DFT results

1. YZrCN (P4/mmm): r²SCAN shear modulus G 151 GPa, E 361 GPa
2. Sr₂La₂Sc₆Ru₂Sn₄N (P4/mmm): r²SCAN (remark: the magnetic order is undecided) maximum local magnetic moment 0.06 μB, saturation magnetic polarisation Js 0.01 T, abs(P(EF)) 16 %
3. FeVO₃ (R-3): r2SCAN+U shear modulus G 91 GPa, E 240 GPa
4. Pd₄AgHg₃ (P4/mmm), (112) slab, slab: large: r²SCAN DFT-r2SCAN adsorption energy of atomic hydrogen -0.39 eV, DFT-r2SCAN adsorption energy of atomic sulfur -0.64 eV, hydrogen adsorption energy minus sulfur adsorption energy with the r2SCAN meta-GGA functional 0.25 eV
5. Zr₁₉MoSb₁₂N₃Te (P312): r²SCAN volume per atom 21 A^3/atom
6. Lu₆WO₁₂ (R-3): HSE06 theoretical minimum direct band gap 4.41 eV, theoretical E_gap with SO coupling 4.23 eV
7. LaAlN₂ (P3₁21): r²SCAN shear modulus G 86 GPa, E 217 GPa
8. Ta₃W₈N₁₈ (Amm2), (100) slab: r²SCAN surface energy 2.2 J m⁻²
9. γ-dicalcium silicate (Pnma): the study of doping limits (r2SCAN, against HSE06's band edges) p-type Fermi-level pinning energy above the valence-band maximum 0.61 eV, CBM energy minus n-type Fermi-level pinning energy 0.00 eV
10. TiSn₃O₈ (Cmmm), (110) slab: r²SCAN surface energy 1.3 J m⁻²
11. Re3B4 (P63/mmc), (0001) surface: GGA-PBEsol work function φ 4.5 eV
12. Zn₅SbO₇F (Imm2): HSE06 magnetic moment per atom 0.0 μB/atom
13. Pb₃Zr₂TiO₁₂ (P2/c): r2SCAN+rVV10 magnetic moment per atom 0.0 μB/atom
14. Cs₂Au (P4₂/mnm): r²SCAN shear modulus G 2 GPa, E 6 GPa
15. Zn₃BeTe₄ (P3m1): DD-r2SCANH with spin-orbit coupling theoretical Eg 2.5 eV
16. Sc17RuMo3O36 (P1): r²SCAN formation energy from the elements -3.3 eV per atom
17. sodium orthoniobate (C2/m): HSE06 theoretical Eg 5.6 eV
18. Ca3Sn2As2Se2 (P-3m1): r2SCAN+rVV10 bulk modulus K 51 GPa
19. La2HgO2Te2 (P42/nmc), interstitial H: the study of a defect (r2SCAN, against HSE06's band edges) ΔEf of the defect at midgap under optimal growth conditions for its formation 1.47 eV
20. thallium indium disulfide (P2₁2₁2₁): r2SCAN+rVV10 magnetic moment per atom 0.0 μB/atom
21. Y₂Ti(AsF₆)₄F₆ (C2/m): r²SCAN theoretical Eg 5.0 eV
22. Ca₂Ni₃ (P-3m1), (0001) slab, slab: large: RPBE DFT (RPBE) adsorption energy for H* -0.46 eV, energy of adsorption of CO (GGA-RPBE) -1.01 eV, ΔE(*H) − ΔE(*CO) (GGA-RPBE) 0.55 eV
23. GdGa₁₅As₁₆ (I-43m): HSEsol maximum local magnetic moment 7.02 μB, saturation magnetic polarisation Js 0.11 T
24. cobalt monogermanide (Pnma): r²SCAN formation energy from the elements -0.1 eV per atom